DFT results

Formula, Space group, System, Method, "Smallest direct quasiparticle gap from G0W0 on top of HSE06, including SOC [eV]", "Smallest vertical gap relative to the band gap Eg, both from HSE06-based G₀W₀ with spin-orbit effects included [eV]"
Hg2BeTe3, Cmc21, start: HSE06, G0W0 from HSE06 (with r²SCAN's spin-orbit coupling added), 1.26, 0.00
AgBiF4, P4/mmm, start: HSE06, G0W0 from HSE06 (with r²SCAN's spin-orbit coupling added), 5.12, 0.07
CdGeN2, Pna21, start: HSE06, G0W0 from HSE06 (with r²SCAN's spin-orbit coupling added), 2.64, 0.01
kyawthuite (BiSbO4), C2/c, start: HSE06, G0W0 from HSE06 (with r²SCAN's spin-orbit coupling added), 4.87, 0.04